First-principles data

Q: What does DFT-LDA give for hexagonal PdAgN2 in #194?
A: The volume is 12.0 A^3/atom.

Q: What does AM05 give for tetragonal Ti2Rh in #139 (under uniaxial strain of -3% in the [001] direction)?
A: The volume is 14.6 A^3/atom.

Q: What does AM05 give for tetragonal Ti2Ru3AgAl2 in #119?
A: The volume is 14.1 A^3/atom.

Task: estimate the CHGNet 0.3.0 (machine-learned potential) result for rhombohedral NaOsO3 in #167.
Answer: volume 11.2 A^3/atom

Q: What does DFT (r2SCAN) give for monoclinic TiNi2Pt2 in #12?
A: The volume is 13.4 A^3/atom.

Q: What does DFT (PBEsol) give for monoclinic SrIrZnCd in #8?
A: The volume is 23.7 A^3/atom.

Q: What does DFT (PBEsol) give for rhombohedral BAl3Sb4 in #160?
A: The volume is 26.3 A^3/atom.

Task: estimate the DFT (r2SCAN) result for trigonal LiIrTe2 in #164.
Answer: volume 22.0 A^3/atom

Task: estimate the DFT (PBEsol) result for orthorhombic osmium monoboride in #71.
Answer: volume 10.4 A^3/atom

Task: estimate the DFT (PBEsol) result for Mg4Se3Te in Cm (-1% uniaxial strain along [010]).
Answer: volume 27.7 A^3/atom

Q: What does optB88-vdW give for RhPt2Zn in P4/mmm?
A: The volume is 14.8 A^3/atom.

Task: estimate the MACE-MPA-0 (machine-learned potential) result for Nb2BC in Amm2.
Answer: volume 11.1 A^3/atom

Q: What does HISS give for Cu2Al2Te2SeS in P1?
A: The volume is 23.5 A^3/atom.

Task: estimate the SCAN+rVV10 result for orthorhombic Al2STe2 in #44.
Answer: volume 28.8 A^3/atom

Task: estimate the hybrid DFT (HSE06) result for tetragonal CaPt2GaGe in #107.
Answer: volume 18.7 A^3/atom

Q: What does hybrid DFT (HSE06) give for SnSi in Cm?
A: The volume is 26.9 A^3/atom.